Calculated properties

tetragonal BiPt<sub>4</sub>Sr<sub>2</sub>As<sub>3</sub> in P-4m2 | DFT (r2SCAN) | unscreened Drude plasma energy 3.85 eV | lowest of the three principal unscreened plasma energies 2.82 eV | lowest volume plasmon energy E<sub>p</sub> 13.12 eV | quasi-static Q<sub>LSPR</sub> (−ε<sub>1</sub>/ε<sub>2</sub>) at 633 nm 0.22 | solar absorptivity of the opaque material 44 % | fraction of daylight transmitted by a 10-nm-thick film 40 %
C9H12N2O4 in P21 | r2SCAN+rVV10 | average QTAIM atomic volume of C 9.6 Å³ | average QTAIM atomic volume of H 4.7 Å³ | average QTAIM atomic volume of O 16.6 Å³ | average QTAIM atomic volume of N 10.3 Å³
orthorhombic Ta<sub>10</sub>CoBa<sub>4</sub>O<sub>30</sub> in Imm2 | r2SCAN+U | conduction-band density-of-states effective mass 1.7 m_0 | N<sub>C</sub> (300 K) 5.6e+19 cm^-3 | energy distance to the next-lowest conduction band with the same spin orientation 0.28 eV | separation between the spin-up and spin-down conduction band minima 0.00 eV | hole effective mass m<sub>h</sub>* 2.5 m_0 | m<sub>dh</sub>* 1.7 m_0
triclinic KRhH2Cl8 in P-1 | hybrid DFT (HSE06) | theoretical smallest direct gap 0.76 eV